Calculated properties

HSE06 on r2SCAN+rVV10 geometries predicts that a free-standing (001) slab of polar orthorhombic (Pca21) ZrO<sub>2</sub> with 6 cation layers (bulk P ∥ c, 2 HF/face taken up in a 27 Å² cell, P+ and P− faces as cut) (remark: not checked against measurements) has a parent-crystal ΔE vs. bulk monoclinic (P21/c) of 62.7 meV per cation. PBEsol on r2SCAN+rVV10 geometries gives a free-standing (100) film of 7 cation layers cut from tetragonal (P42/nmc) Hf0.5Zr0.5O2 (indexed on a 3.6 × 3.6 × 5.2 Å cell, Hf and Zr in alternate planes, bare) (remark: not checked against measurements) a parent-crystal ΔE vs. bulk monoclinic (P21/c) of 106.7 meV per cation. one-shot HSE06 on r2SCAN+rVV10 orbitals and geometries predicts that a free-standing (001) slab of polar orthorhombic (Pca21) HfO<sub>2</sub> with 6 cation layers (bulk P ∥ c, 4 H<sub>2</sub>O/face taken up in a 26 Å² cell, P+ and P− faces as cut) (remark: not checked against measurements) has a parent-crystal ΔE vs. bulk monoclinic (P21/c) of 71.9 meV per cation.